First-principles data

PBE+U run on ScMnWO6 (C2/c, no. 15) finished: energy of formation = -2.6 eV per atom
DFT-PBE run on PbPdHfO4 (I4mm, no. 107) (remark: doubtful: it includes the strain energy of another functional's geometry) finished: energy of formation = -1.5 eV per atom
DFT-PBEsol run on Na2O (P63/mmc, no. 194) (remark: doubtful: it includes the strain energy of another functional's geometry) finished: energy of formation = -1.1 eV per atom [measured: Na2O (Fm-3m): formation enthalpy = -99 kcal/mol (298 K)]
MACE-MPA-0 (machine-learned potential) run on Ba3ZrNb2O9 (P-3m1, no. 164) finished: energy of formation = -3.1 eV per atom
rev-vdW-DF2 run on GeSb4Se4 (P-3m1, no. 164) finished: energy of formation = -0.2 eV per atom
revPBE run on LaYTa2S8 (Cm) (remark: doubtful: it includes the strain energy of another functional's geometry) finished: energy of formation = -1.2 eV per atom
PET-OMat-S (machine-learned potential) run on AlB3N4 (P-6m2) (remark: doubtful: it includes the strain energy of another functional's geometry) finished: energy of formation = -0.6 eV per atom
DFT-r2SCAN run on CuIn4GaS8 (F-43m, no. 216) (remark: doubtful: it includes the strain energy of another functional's geometry) finished: energy of formation = -0.7 eV per atom
DFT-PBE run on ordered Ta1.5Nb0.5TiC3 (C2, no. 5) finished: energy of formation = -0.8 eV per atom
SevenNet-0 (machine-learned potential) run on TaWN2 (P-6, no. 174) finished: energy of formation = -0.5 eV per atom
DFT-PBE run on ordered Ga3.5Al0.5N3Sb (Pm, no. 6) (remark: doubtful: it includes the strain energy of another functional's geometry) finished: energy of formation = -0.2 eV per atom
DFT-PBEsol run on Al2PBi (R3m) finished: energy of formation = -0.1 eV per atom
DFT (LDA) run on Na2Ba6BiAsO12 (R-3, no. 148) finished: energy of formation = -2.5 eV per atom
DFT-r2SCAN run on ReRu (P3m1, no. 156) (remark: doubtful: it includes the strain energy of another functional's geometry) finished: energy of formation = -0.1 eV per atom
PW91 run on Cd2Bi2O7 (C2/m, no. 12) (remark: doubtful: it includes the strain energy of another functional's geometry) finished: energy of formation = -0.9 eV per atom
DFT-PBEsol run on B20 NiSi finished: energy of formation = -0.5 eV per atom [measured: NiSi (Pnma): formation enthalpy = -85.772 kJ/mol]
PET-OMat-S (machine-learned potential) run on ordered Ta0.5Nb0.5SSe (P-6m2, no. 187) (remark: doubtful: it includes the strain energy of another functional's geometry) finished: energy of formation = -0.9 eV per atom
PW91 run on ordered Mg0.2Hg0.8S (I-4m2, no. 119) (remark: doubtful: it includes the strain energy of another functional's geometry) finished: energy of formation = -0.4 eV per atom
DFT (LDA) run on ZrCrN2 (P4/mmm, no. 123) finished: energy of formation = -1.3 eV per atom
DFT-PBEsol run on Ti2Sn (P63/mmc, no. 194) finished: energy of formation = -0.4 eV per atom
DFT-PBE run on Ti6BiSb (P-6m2) finished: energy of formation = -0.2 eV per atom
PET-OMat-S+D3(BJ) (machine-learned potential) run on InGa5As3Bi3 (P3m1, no. 156) finished: energy of formation = 0.0 eV per atom
r2SCAN+rVV10 run on SnGeSe4 (P-3m1) (remark: doubtful: it includes the strain energy of another functional's geometry) finished: energy of formation = -0.3 eV per atom
DFT (LDA) run on TiSiC2 (P63mc, no. 186) finished: energy of formation = -0.1 eV per atom
DFT-PBE run on TmNi2BSi (Cmcm, no. 63) finished: energy of formation = -0.6 eV per atom
DFT-PBE run on RbLaIrO4 (I4mm, no. 107) finished: energy of formation = -1.7 eV per atom
DFT-r2SCAN run on GeTi2O6 (C222, no. 21) (remark: doubtful: it includes the strain energy of another functional's geometry) finished: energy of formation = -2.7 eV per atom
PBE+U run on CaCrSiO5 (C2/c) finished: energy of formation = -2.9 eV per atom
DFT-r2SCAN run on ordered Hf0.25Zr0.25Ti0.5O2 (I-4, no. 82) (remark: doubtful: it includes the strain energy of another functional's geometry) finished: energy of formation = -3.6 eV per atom
WC run on Co2Ni5 (Immm, no. 71) (remark: doubtful: it includes the strain energy of another functional's geometry) finished: energy of formation = 0.0 eV per atom
PBE+U run on Eu2IrZn3 (P63/mmc) finished: energy of formation = -0.3 eV per atom
DFT-PBEsol run on Al2PAs (R3m) finished: energy of formation = -0.5 eV per atom